DFT (PBEsol) run on Zn2MgO3 (space group I-4m2, tetragonal), (100)-plane biaxial strain: -0.5% finished: lowest optical phonon at the zone centre (negative if imaginary) = 116.0 cm⁻¹, mean electronic relative permittivity = 4.210, long-wavelength refractive index (mean over directions) = 2.052
PBE+D3(BJ) run on phosphorus (space group Cmce, orthorhombic), (010)-plane biaxial strain: +0.5% finished: lattice constant a = 3.344 Å, lattice constant b = 10.19 Å, lattice constant c = 4.180 Å, density = 2.889 g/cm³, mean distance to the nearest neighbour = 2.236 Å, shortest distance from P to its first shell of neighbours = 2.236 Å; vs measured: P (A17, Cmce): a = 3.31 Å (293 K, on the paper's own axes); unstrained P (black phosphorus, Cmce): density = 2.7 g/cm³ (approximate)
PBE+D3(BJ) run on klockmannite copper monoselenide (space group P63/mmc, hexagonal), initially P63/mmc finished: lattice constant a = 3.977 Å, lattice constant c = 17.21 Å, density = 6.023 g/cm³, mean distance to the nearest neighbour = 2.357 Å, shortest distance from Cu to another atom = 2.296 Å; vs measured: a = 3.94, c = 17.25 Å (covellite type (B18)), density = 5.99 g/cm³ (klockmannite (α))
revTPSS run on Nb2C (space group Pnma), +2.25% biaxial strain in the (001) plane finished: density of states within about 0.4 eV of the Fermi level = 0.469 states/eV per atom
DFT (PBEsol) run on KAsSiO (space group R3m) finished: energy of formation = -0.5 eV/atom
DFT (PBEsol) run on T′-lanthanum cuprate, +2.4% axial strain in the [110] direction (remark: doubtful) finished: density of states within about 0.2 eV of the Fermi level = 0.134 states/eV per atom, uniaxial stress, positive in tension = 5.965 GPa
PET-OMat-S (machine-learned potential) run on AgW3 (space group P2/m, monoclinic), -1% axial strain in the [010] direction finished: volume = 16 Å³/atom
PBE+D3(BJ) run on ReMo3S8 (space group P-6m2, hexagonal) finished: lattice constant a = 3.147 Å, lattice constant c = 24.02 Å, density = 5.888 g/cm³, mean distance to the nearest neighbour = 2.398 Å, shortest distance from Mo to its first shell of neighbours = 2.399 Å, longest distance from Mo to its first shell of neighbours = 2.401 Å
GFN1-xTB (tight binding) run on molybdenum(IV) sulfide, 2D sheet, biaxial in-plane strain ε = -1.6% finished: lowest optical phonon at the zone centre (negative if imaginary) = 248.2 cm⁻¹
CHGNet 0.3.0 (machine-learned potential) run on Al2FeLa3O9 (space group P-3m1, trigonal), strained +1.8% in shear between [1-100] and [11-20] finished: energy relative to the unstrained cell = -1.009 meV/atom, shear stress = 1.447 GPa
Stillinger-Weber (force field) run on Cd6S3Se2Te (space group P3m1, trigonal) finished: bulk modulus = 55 GPa
TPSS run on PtCoMn2 (space group P4/mmm, tetragonal) finished: volume = 13 Å³/atom
revPBE run on CuAl2 (space group P-3m1, trigonal) finished: density of states within about 0.2 eV of the Fermi level = 0.249 states/eV per atom
DFT (r2SCAN) run on alpha-MgPd3 (space group I4/mmm, tetragonal) finished: density of states within about 0.2 eV of the Fermi level = 0.804 states/eV per atom
DFT (PBE) run on calcium titanium oxide (space group Pm-3m, cubic), lattice parameters set to SrTiO3 values finished: bulk modulus = 145 GPa; vs measured: unstrained CaTiO3 (Pnma): bulk modulus = 176 GPa
HSE06@PBE run on Si2GeO6 (space group C2, monoclinic), +1.6% biaxial (010) strain at constant perpendicular cell length finished: calculated band gap = 6.4 eV
DFT (PBE) run on Zn5Se2Te3 (space group R3m, rhombohedral), (10-10)-plane biaxial strain: +1% finished: mean electron mass = 0.07 m_e
GFN1-xTB (tight binding) run on AlB3N4 (space group Imm2, orthorhombic), at p = 6 GPa (remark: doubtful) finished: hole mass (harmonic mean over directions) = 2.506 m_e
DFT (LDA) run on MnFe2Ge (space group Fm-3m) finished: calculated band gap = 0.0 eV
r2SCAN+rVV10 run on MoZrN2 (space group P-3m1, trigonal) finished: density of states within about 0.2 eV of the Fermi level = 0.343 states/eV per atom
DFT (PBEsol) run on PbHfSrBaO6 (space group P42/mmc, tetragonal) (remark: doubtful) finished: mean electron mass = 0.28 m_e
optB88-vdW run on ZnPbTe2 (space group P-6m2, hexagonal) finished: calculated band gap = 0.4 eV
DFT (LDA) run on LiScO2 (space group P63/mmc) finished: lowest optical phonon at the zone centre (negative if imaginary) = -134.3 cm⁻¹, mean electronic relative permittivity = 3.786
GLLB-SC run on AlAuCl4 (space group C2/m, monoclinic), at p = 4 GPa (remark: doubtful) finished: hole mass (harmonic mean over directions) = 2.282 m_e